r2SCAN run on interstitial F at the Si-terminated CoSi2(111)/Si-terminated 3C-SiC(111) coincidence interface, most stable interstitial site that displaces no host atom, one solute atom per 1.10 nm², matched at 9:13 surface cells, rotated by 13.9°, SiC strained by 1.5% and 1.5% (remark: not checked against measurements; an idealized interface, with no sites tried inside the SiC) finished: segregation energy from its most stable form, which pushes one Co off its site into an interstice, in bulk CoSi2 (negative if bound) = -1.86 eV
r2SCAN run on interstitial N at the coincidence interface of Si-terminated CoSi2(111) with β-Si3N4(0001), most stable interstitial site, one solute atom per 0.49 nm², matched at 4:1 surface cells, rotated by 0°, Si3N4 strained by -1.2% and -1.2% (remark: not checked against measurements; an idealized interface, with no sites tried inside the Si3N4; depends on the coverage, as the cell is narrow) finished: segregation energy from its most stable form, which pushes one Co off its site into an interstice, in bulk CoSi2 (negative if bound) = -1.71 eV